Simulation summary

| Formula | Space group | System | Theory | Volume [Å³/atom] |
|---|---|---|---|---|
| ScB3N4 | Imm2 | at 3 GPa | GFN1-xTB (tight binding) | 7.7 |
| AsGa3P2 | #156 | - | GGA-PBEsol | 20.9 |
| MoO5W | #107 | - | rev-vdW-DF2 | 17.7 |
| BaKMnO3 | #64 | - | PBE+U | 18.6 |